At the RPBE ΔSCF on r²SCAN+rVV10 geometries level, a surface Co atom (bonded to 9 Co, and to C of the adsorbate; 0.2 Å above the adsorbate-free surface's top heavy atom; one of 3 alike) beside intact adsorbed tricarbonyl(1,3-cyclohexadiene)ruthenium on Co(0001) (clean surface) (at a coverage of 1.19/nm²) (remark: its lab check passed, but had no case like this; its calibration, in a metal, may not carry over; about the mean of a spin-split line) shows a Co 2p3/2 core-level binding energy relative to EF (calibrated against one experimental peak) of 778.22 eV.

At the PBEsol ΔSCF on r²SCAN+rVV10 geometries level, a C atom (in C5H5MgO3; bonded to H and 2 C; C-C 1.34 to 1.49 Å) of the adsorbed product of the step O-Mg(C5H5)* + O3 → O-Mg(C5H5O3)* (earlier: MgCp2 binds at O-H and loses Cp as CpH) on α-cristobalite SiO2(101) with 4.9 single silanols per nm² (coverage 0.61 per nm²) (remark: not checked against measurements; the product may have lower forms) shows a C 1s CLS (zero at C attached to H, 2 C and Mg in gas-phase Mg(Cp)2) of -1.37 eV.

According to transition-state theory with Eckart tunneling on PBE0-D3(BJ)//ωB97X-D3(BJ), the gas-phase reaction MoH2Cp2 + SiF(OSiH3)3 → MoH2CpF + Si(OSiH3)3(cyclo[CHCHCHCHCH]) (second reactant: a molecular model of a fluoride; surface modeled: silica) (remark: not checked against measurements) has a log10 rate constant (cm3 molecule-1 s-1, 100 °C, high-P limit) of -45.0, a log10 rate constant (cm3 molecule-1 s-1, 200 °C, high-P limit) of -39.1, a log10 rate constant (cm3 molecule-1 s-1, 300 °C, high-P limit) of -35.2 and a log10 rate constant (cm3 molecule-1 s-1, 400 °C, high-P limit) of -32.5.

At the one-shot HSE06 on r²SCAN+rVV10 orbitals and geometries level, a free-standing (101) film of 5 cation layers cut from tetragonal (P42/nmc) ZrO2 (indexed on a 3.6 × 3.6 × 5.2 Å cell, with 3 NH3 taken up on each face per 45 Å² cell) (remark: not checked against measurements; sensitive to the arrangement of H) shows a Δ(E_vac − E_VBM) relative to the bare film (bulk VBM, mean of the two faces) of -2.44 eV.

At the DFT-HSE06 level, Al_Hf–Cu_i in monoclinic HfO2 (P21/c) (global-minimum configuration found for each charge state) (remark: not checked against measurements) shows a min eig(Pij), elastic dipole tensor, q = +2, EF − E_VBM = 0 (positive for expansion) of -5.5 eV, an intermediate principal value of the elastic dipole tensor (positive = expansive) for charge state +2, Fermi level at the VBM of 2.9 eV and a P1 in the +2 charge state for EF = Ev (elastic dipole principal values ordered P1 ≥ P2 ≥ P3, positive for dilatation of the crystal) of 6.1 eV.

According to DFT-r2SCAN, Ar at a vacancy trap on the Ti sublattice of TiSi2 (Cmcm) (Ar coordinated by 10 Si and 2 Ti) has an Ar Bader charge of -0.32 e and a QTAIM atomic basin volume of Ar of 14.3 Å³.

According to a mean-field microkinetic model on r²SCAN+rVV10//rev-vdW-DF2 (worse than guessing on published processes), the thermal ALD recipe for Ir on Ir(100) (Ir(acac)3 dose, purge, N2H4 dose, purge) (doses: 10 Pa for 2 s then 100 Pa for 10 s, with 5 s purges, acac: acetylacetonate) (remark: this model missed its lab check; the model has no sink for the precursor's carbon, so any that stays limits growth; saturation is unsure, as dense layers rebuild the surface; no growth of Ir; that may be false, as this functional puts deposition too far uphill) has a net per-cycle Ir growth at 300 °C of 0.0056 atoms/nm².

According to DFT-HSE06, interstitial H near the interface of orthorhombic HfO2(100) on amorphous SiO2 (0.7 Å into the amorphous SiO2 from interface 1, bonded to 1 O at charge +1, bonded to 1 Si at charge -1) (remark: one site in one model; this method missed its lab check) has an isotropic 17O hyperfine splitting constant of the atom bearing the most spin density, in the 0 charge state of -39.3 MHz.

At the r²SCAN+rVV10 on r²SCAN geometries level, an isolated Mo atom dissolved in compacted a-SiO2 (charge state q = +3, electron chemical potential at midgap, average over the cells' most stable sites) (remark: not checked against measurements; the glass is a bond-switching model) shows an incorporation energy with respect to bulk Mo of 6.31 eV and a solution energy relative to an isolated Mo atom of 0.33 eV.

At the DFT-r2SCAN level, cleavage fracture on a (111) plane decorated with Cr_Co substitutional defects in CoSi2 (Fm-3m) (fluorite (C1) structure, 2.05 Cr atoms/nm², i.e. 1 per 4 primitive cells of the cleavage plane, no net charge in the cell, fracture between atomic planes separated by 1.53 Å, both surfaces terminated by Si) shows an unrelaxed cleavage energy at full separation of 3.342 J/m2.

At the rev-vdW-DF2 + harmonic transition-state theory level, inward diffusion of P at the Si/Ti-terminated Ti5Si3(0001) surface (2.1 P atoms/nm², from its most stable site on the surface to that up to 2.15 Å deep) (remark: not checked against measurements) shows a log₁₀ k (T = 200 °C, k in s⁻¹) of -11.3, a log₁₀ k (T = 300 °C, k in s⁻¹) of -7.2 and a log₁₀ k (T = 400 °C, k in s⁻¹) of -4.2.

At the r²SCAN + harmonic transition-state theory level, P interstitial migration in VSi2 (P6222) (via kick-out of Si by P, along the fastest direction [001], p(PH3) = p(H2) = 1 bar, assuming a dilute solution and no compound formation) (remark: not checked against measurements; one saddle of the network is mostly a move of host atoms, with an assumed prefactor; a lower path may have been missed) shows a log₁₀ of the permeability Φ (atoms m⁻¹ s⁻¹) at 100 °C of -50.6, a log₁₀ of the permeability Φ (atoms m⁻¹ s⁻¹) at 400 °C of -17.8 and a log₁₀ of the permeability Φ (atoms m⁻¹ s⁻¹) at 800 °C of -2.5.

According to DFT-r2SCAN, the Σ9 (221)[1-10] symmetric tilt grain boundary in fcc Cu (pulled along its normal at 0 K with the lateral lattice held, 40-site bicrystal 2.5 Å across at its narrowest with boundaries 12 Å apart, 450 eV cutoff, strain counted from the clean bicrystal's length) (remark: not fully relaxed) has a maximum void radius under 18% tensile strain, atomic radii not subtracted of 2.9 Å and a largest lateral relative displacement of neighbouring atom pairs at 18% strain of 1.8 Å.

At the rev-vdW-DF2 level, the elementary step SiHCl3* → SiCl3* + H* on CoSi(100) (Co/Si termination, Cl precoverage 8.5 nm⁻²) (supercell area of 1.17 nm²) (remark: this method missed its lab check on clean surfaces' barriers; the surface itself rearranges; the layer rearranges into a higher form than its reference, and a lower one may exist) shows a reaction barrier measured from the adsorbed reactant of 1.91 eV.

According to r²SCAN+rVV10, monoclinic (P21/c) ZrO2 with La on 6.25% of the cation sites and Nb on 6.25% of the cation sites (clamped to the polar phase's (001) plane at 0% biaxial strain, in its own lowest orientation, one quasi-random Zr28La2Nb2O64 cell) has an average bond length of La of 2.356 Å.

At the PBEsol on HSE06 geometries level, Ta_Sn–V_Sn in rutile SnO2 (charge -2, spin 1/2, about C1 symmetry, nucleus: O with 2 Sn at 2.07 to 2.10 Å, with the most spin) shows a ¹⁷O A_iso of -23.0 MHz, an anisotropic part b of the ¹⁷O hyperfine interaction (A∥ = a_iso + 2b) of -96.1 MHz, a ¹⁷O quadrupolar coupling constant CQ of -8.53 MHz and a net spin within the atom's Voronoi cell of 0.666 electrons.

At the DFT-HSE06 level, the Si vacancy (V_Si) near the SiO2/4H-SiC(1-100) interface (4H-SiC side of interface 2, depth 3.8 Å, site with 4 C neighbors) (remark: one site in one model; the defect moves or rebonds away from this site) shows a total spin magnetic moment (q = 0) of 2 μ_B, a d_min(C–C) across the vacancy, q = 0 of 1.56 Å and a maximum on-site spin moment from Hirshfeld partitioning, on C, charge state 0 of 0.47 μ_B.

According to ωB97M-V//ωB97X-D3(BJ), the gas-phase dissociation SeMe(tBu)⁺ → Se(tBu)⁺ + CH3 (remark: not checked against measurements) has a 0 K dissociation energy of 3.12 eV.

At the DFT-r2SCAN level, Ti at the Σ5 (001) twist boundary in face-centred cubic Al (one impurity atom per 0.80 nm²) (remark: only its sign was checked against measurements; may depend on the cell's size) shows a free-surface minus interface segregation energy per solute atom (Rice-Wang, negative = embrittling), with the most stable site on either fracture surface of 0.27 eV and a Δ(2γ_int), solute at its most stable site on either fracture surface of 0.05 J/m2.

According to r²SCAN ΔSCF on r²SCAN+rVV10 geometries, an O atom (bonded to Mo, and to Ta of the surface) of intact adsorbed MoO2Cl2 on amorphous Ta2O5 with 4.7 OH per nm² (coverage 0.79 per nm²) (remark: its lab check passed, but had no case like this; one small patch, and a learned potential made the glass; the surface is metastable, as it has a lower form) has an EB(O 1s) (adsorbate-free surface E_vac = 0, calibrated to one experimental line) of 535.64 eV, an O 1s chemical shift referenced to the substrate's own O 1s line of 0.41 eV, an O 1s XPS shift due to initial-state effects, measured from the substrate's own peak of 0.71 eV and a final-state term of ΔEB(O 1s) relative to the substrate peak of -0.30 eV.

According to CCSD(T)//ωB97X-D3(BJ), the gas-phase dissociation SiPhF2 → SiF2 + Ph (remark: not checked against measurements) has a bond strength (BDE, 0 K) of 2.18 eV.

At the PBEsol on rescaled r²SCAN geometries level, an additional Br atom in a-TiSi (in one cell, at the highest saddle of the easiest endless path, with nearby atoms Ti 2.43, Si 2.53, Ti 2.64, Si 2.68, Ti 2.79, Ti 2.80, Ti 2.82 Å away, without zero-point energy) (remark: not checked against measurements; for H in metallic glasses such barriers are mostly above the measured ones; a learned potential made the glass) shows an energy barrier to permeation per permeating atom measured from gas-phase Br2 of 3.19 eV.

According to r²SCAN-D4//ωB97X-D3(BJ), the gas-phase dissociative electron attachment e⁻ + MgCl(NEtMe) → Mg(NEtMe) + Cl⁻ (remark: not checked against measurements) has a minimum energy thermochemically required for the reaction at 0 K of 1.25 eV.

According to G0W0@ωB97X-D3(BJ)//ωB97X-D3(BJ), gaseous SeO3 (name: selenium trioxide) (remark: not checked against measurements) has an ionization energy of occupied level 6, counted from the highest, degenerate levels grouped of 21.2 eV, an ionization energy of occupied level 7, counted from the highest, degenerate levels grouped of 31.7 eV and an ionization energy of occupied level 8, counted from the highest, degenerate levels grouped of 34.8 eV.

According to rev-vdW-DF2, the reaction Hf(cyclo[CCHCHCHCH])Cp(NH)Cl* → Hf(cyclo[CCHCHCHCH])CpCl* + NH* on Hf/N-terminated HfN(100) (remark: this method puts whole depositions too far uphill) has a ΔEr (each adsorbed species calculated separately) of 1.10 eV.

According to TASK on r²SCAN geometries, MgZnO2 (Pmc21) with Ga on 3.12% of the Zn sites (6.6×10²⁰ cm⁻³) (ordered alloy, periodic array of neutral dopants, at the undoped r2SCAN lattice, no spin-orbit coupling) (remark: the same calculation in HSE06 missed its lab check) has an EF relative to the VB edge of 4.369 eV, an increase in the optical absorption threshold energy of 0.596 eV, an optical m* for n-type carriers of 0.457 m₀ and a Drude plasma frequency of 1.41 eV.

According to HSE06 ΔSCF on r²SCAN geometries, Ga-Zn-O in the amorphous phase (Ga:Zn at. ratio 1:5) (defect-free, melt-quenched sample 6) (remark: such values missed their lab check; a learned potential made the glass) has a shift of the average ΔBE (O 1s − Ga 2p) from its value in crystalline β-Ga2O3 of -0.25 eV and a change in mean BE(O 1s) − mean BE(Zn 2p) vs. crystalline ZnO of -0.41 eV.

At the DFT-r2SCAN level, interstitial C paired with interstitial N in Mo (Im-3m) (108-site supercell, pair separation 2.51 Å, 1 common host neighbor, C coordinated by 6 Mo and N by 4 Mo) shows a change in relaxation volume upon pair formation of 0.0 Å³, a maximum host-atom displacement of 0.50 Å, a C Bader charge of -1.43 e, a shortest C-Mo interatomic distance of 1.93 Å, a N Bader charge of -1.46 e and a shortest N-Mo interatomic distance of 1.91 Å.

According to rev-vdW-DF2, the band of the bend of GeH bonded to Ge and two Si (2 modes per cell) at the reacting site after the step Si-H* + Hf(NEtMe)4 → Si-Hf(NEtMe)3* + HNEtMe on H-passivated Si0.5Ge0.5(100)-2×1 surface with one H atom per dimer atom (1.2 nm² surface cell) (remark: one random arrangement of the alloy; the product may have lower forms) has a harmonic band position averaged over modes with intensities as weights of 536 cm⁻¹.

At the PBEsol (partly with r²SCAN force constants) + T-matrix and Boltzmann transport level, interstitial Mg in wurtzite AlN (P63mc) (neutral, averaged over directions) (remark: the same calculation in r2SCAN missed its lab check) shows a lattice thermal conductivity κL (300 K, 1e17 defects/cm³) of 311 W/(m K), a lattice thermal conductivity at room temperature for a defect concentration of 1 × 10¹⁸ cm⁻³ of 300 W/(m K), a phonon thermal conductivity at room temperature and a defect density of 1 × 10¹⁹ cm⁻³ of 231 W/(m K), a κL at room temperature with 1 × 10²⁰ defects/cm³ of 103 W/(m K) and a lattice thermal conductivity κL (300 K, 1e21 defects/cm³) of 34.9 W/(m K).

According to DFT-r2SCAN, S_O–V_O in θ-Al2O3 (C2/m) (in the lowest-energy configuration along its migration path) (remark: not checked against measurements) has an Ω_rel at q = 0 of 8.1 Å³.

According to LAK on r²SCAN geometries, a Zn atom (bonded to 4 O; 3.94 Å from the defect) at an O vacancy (charge +2; the missing O was bonded to 1 Ga and 2 Zn; nearest metals Zn at 2.5 Å, Zn at 2.5 Å, Ga at 2.8 Å, Ga at 3.1 Å and Ga at 3.4 Å) in Ga-Zn-O in the amorphous phase (Ga:Zn at. ratio 1:1) (remark: such values missed their lab check; a learned potential made the glass; includes a lasting rearrangement of the glass) has a C_Q (e²qQ/h) of ⁶⁷Zn of 16.7 MHz.